First-principles data

| crystal | space group | case | theory | remark | result |
|---|---|---|---|---|---|
| LaCrFeP2 | I-4m2 | - | PBEsol | - | density of states within about 0.4 eV of the Fermi level 0.775 states/eV per atom; spin polarisation near the Fermi level -13.98 %; largest spin moment on one atom 1.438 μB |
| Ir<sub>3</sub>NiSi<sub>2</sub> | Pmc2<sub>1</sub> | - | BEEF-vdW | - | density of states within about 0.4 eV of the Fermi level 0.612 states/eV per atom |
| RhCu<sub>2</sub>In | P4/mmm | Ru-on-Rh substitution, 1 out of 8 | HSE06 | - | density of states within about 0.4 eV of the Fermi level 0.211 states/eV per atom |
| Rh6CoNiAl8 | I4/mmm | - | SCAN | - | density of states within about 0.4 eV of the Fermi level 0.349 states/eV per atom |
| Sr<sub>3</sub>CaZn<sub>4</sub> | P4/mmm | - | BEEF-vdW | - | density of states within about 0.4 eV of the Fermi level 0.714 states/eV per atom |
| Li<sub>2</sub>PdSb | F-43m | neutral vacancy on the Li sublattice (next to 4 Li and 4 Pd), 32-site supercell | mBEEF | - | density of states within about 0.4 eV of the Fermi level 0.330 states/eV per atom |
| Ca2RuIrSn4 | Amm2 | Hf substituting for Ca (next to 3 Ir and 10 Sn), 1 in 8 | HISS | - | density of states within about 0.4 eV of the Fermi level 0.326 states/eV per atom |
| Ti<sub>8</sub>Al<sub>3</sub> | C2/m | Ga-on-Al substitution (next to 12 Ti), 1 out of 9 | HISS | - | density of states within about 0.4 eV of the Fermi level 0.564 states/eV per atom |
| MgAg<sub>6</sub>Bi | P-6m2 | Li-on-Mg substitution, 1 out of 6 | r2SCAN | - | density of states within about 0.4 eV of the Fermi level 0.303 states/eV per atom |
| La<sub>3</sub>Ir<sub>3</sub>Ga<sub>2</sub> | P2<sub>1</sub>/m | neutral vacancy on the Ir sublattice (8-fold site), 32-site supercell | r2SCAN | - | density of states within about 0.4 eV of the Fermi level 0.650 states/eV per atom |
| MgYPd<sub>5</sub>P<sub>2</sub> | P4/mmm | neutral vacancy on the Pd sublattice (14-fold site), 36-site supercell | TM | - | density of states within about 0.4 eV of the Fermi level 0.299 states/eV per atom |
| Y2Ru4BCP2 | C2/m | - | r2SCAN | - | density of states within about 0.4 eV of the Fermi level 0.420 states/eV per atom; energy of mixing from YRu2CP and YRu2BP in the Cmcm structure -1.463 meV/atom |
| SrCaNiSi<sub>3</sub> | P-62m | - | PBEsol | - | density of states within about 0.4 eV of the Fermi level 0.366 states/eV per atom; energy of mixing from Ca2NiSi3 and Sr2NiSi3 in the P-62m structure -17.54 meV/atom |
| Zr<sub>4</sub>InN | P2/m | neutral native Zr interstitial, 24-site supercell | vdW-DF2 | doubtful: the average over energy may be far from the value at the Fermi level itself, and can even change the other way | density of states within about 0.4 eV of the Fermi level 0.786 states/eV per atom |
| pyrochlore Mn<sub>2</sub>Sb<sub>2</sub>O<sub>7</sub> | - | neutral vacancy on the O sublattice (4-fold site), 44-site supercell | r2SCAN | not the ground state | density of states within about 0.4 eV of the Fermi level 0.068 states/eV per atom; spin polarisation near the Fermi level -12.82 %; net spin moment of the cell 40.11 μB; largest spin moment on one atom 4.598 μB |
| TaTiCo<sub>4</sub>Al<sub>10</sub> | C2/m | - | OFR2 | - | density of states within about 0.4 eV of the Fermi level 0.597 states/eV per atom |